Computed values

Compound; Symmetry; System; Theory; Remark; Result
CrPd2Au6; C2/m; (010) surface, 6.0 Å film; GGA-PBEsol; "not the ground state; doubtful"; spin polarisation in the vicinity of the Fermi level 42.66 %
Co15PdMn8Ga8; F-43m; -; GGA-PBEsol; -; "spin polarisation in the vicinity of the Fermi level 57.37 %; maximum spin magnetic moment on a single atom 2.756 Bohr magnetons"
(101̄1)-oriented Al₃Co₂ surface; R3̄m, rhombohedral; 4.7 Å thick film; HSE; doubtful; spin polarisation in the vicinity of the Fermi level 38.14 %
cubic perovskite FeCsF₃; -; neutral Hᵢ, 35 atoms per supercell; r²SCAN; -; "spin polarisation in the vicinity of the Fermi level -100 %; total spin moment ms of the cell 29 Bohr magnetons; maximum spin magnetic moment on a single atom 3.590 Bohr magnetons"